According to DFT (PBEsol), C replacing O (CO) in Hf6O (P-31c) (25% C doping) has an electronic density of states near the Fermi level (within about 0.4 eV) of 0.625 states/eV per atom.
At the DFT (PBEsol) level, a (001) film of In (about 9 Å thick, with Al for the outermost In) (remark: doubtful) shows a work function of 4.00 eV.